CrVTe4 [C2/m] by r2SCAN+rVV10 => volume scaling exponent of the magnetic moment 0.48, bulk modulus of elasticity 37.5 GPa
TaVGa [Imma] by r2SCAN => volume scaling exponent of the magnetic moment 8.52, bulk modulus of elasticity 177 GPa